{"compound": "(101)-oriented V5W3Re10Al2 surface", "space_group": "I4/mmm, #139", "method": "r²SCAN", "surface energy [J/m²]": 3.5}
{"compound": "LaSi2N3Cl2", "space_group": "R32", "method": "an estimate of Ce³⁺'s light (r2SCAN+U ΔSCF and a learned potential's force constants)", "estimated Stokes shift of Ce³⁺ [eV]": 0.17, "estimated width of each of Ce³⁺'s two emission bands at 300 K [meV]": 174}